Computed values

GeS2 (germanium disulfide) (space group P42/nmc), substitutional Te impurity at the S site (TeS), 1/16 substitution / HSE06+D3(BJ) / computed widest gap near the Fermi level 1.325 eV / computed gap between filled and empty levels 1.325 eV; vs measured: undoped GeS2 (phase not stated): band gap 3.4 eV
IrNaS2 (space group P-3m1), neutral Li at an interstitial site (Li(i)), 36-atom supercell, elemental reference states / PET-OMat-S (machine-learned potential) / formation energy 0.09 eV
ClI7Mo2O2 (space group P1) / PBEsol+DMFT / computed band gap 0.00 eV
C6Hf4TaV (space group P1), neutral Hf monovacancy (v(Hf)) (site 4 of 4), supercell size: 36 atoms / DFT (r2SCAN) / mean outward shift of the defect site's first shell of neighbours 0.055 Å / largest shift of a host atom 0.172 Å
FeZn2 (space group I41/amd), (001) surface plane, 5.4 Å slab / DFT (r2SCAN) / surface energy 1.91 J/m2
ordered Hg0.625Zn0.375Te (space group P1), neutral antisite Zn on the Te sublattice (ZnTe) (site 4 of 8), 32-atom supercell, elemental reference states / GAM (remark: doubtful: it includes the strain energy of another functional's geometry) / formation energy 1.96 eV
Co2NiAgAl4 (space group Cmmm), (100) surface, 6.0 Å film / PET-OMat-S (machine-learned potential) / surface energy 1.64 J/m2
Y4CoAg (space group C2/c), (110) surface, 13.5 Å film / HISS (remark: doubtful: it includes the strain energy of another functional's geometry) / surface energy 0.82 J/m2